Simulation summary

compound, space group, method, result
Rb3CaMn2Br9, P-3m1, r²SCAN+U+rVV10, minimum manganese–bromine bond distance d_min 2.65 Å; minimum calcium–bromine bond distance d_min 2.81 Å; minimum rubidium–bromine bond distance d_min 3.79 Å
AmB₄O₈, C2/c, r2SCAN meta-GGA, minimum boron–oxygen bond distance d_min 1.43 Å; minimum americium–oxygen bond distance d_min 2.28 Å